{"formula": "S_O near the amorphous HfO2/WS2 monolayer heterointerface", "case": "a-HfO2 side, 0.7 Å from interface 1, site with 2 Hf nearest neighbors", "xc": "r2SCAN+rVV10", "remark": "one site in one model; not converged with the cell's size; the same calculation in HSE06 missed its lab check", "energy separation from the monolayer WS2 VBM up to the (+2/0) transition level [eV]": 0.50}